Simulation summary

Crystal, Space group, Case, Functional, Result
intermetallic W₂Ag, I4/mmm, -, DFT (PBE), mean density of states in a window of roughly ±0.2 eV centred on E_F 0.621 states/eV per atom
niobium tantalum vanadium carbide (NbTa₂VC₄), P4/mmm, -, DFT (PBE), formation energy from the elements -0.6 eV per atom
L12 TiPd3, Pm-3m, -, DFT (PBEsol), Fermi-surface average of v_F 2.535 10⁵ m/s; G_Hill 100.5 GPa; isotropic Young's modulus in the Voigt–Reuss–Hill (VRH) scheme 259.7 GPa; single-crystal elastic constant C11 302.6 GPa; single-crystal elastic constant C12 161.4 GPa; single-crystal elastic constant C44 127.3 GPa
HfSiC2, P3m1, +3% uniaxial strain along [1-100], DFT (PBEsol), cell length a 3.435 Å; cell parameter along the c axis 5.243 Å; ρ 7.269 g/cc; nearest-neighbor distance averaged over all atoms 1.947 Å; minimum distance from C to its nearest neighbors 1.850 Å; longest C bond length in the first coordination shell 2.227 Å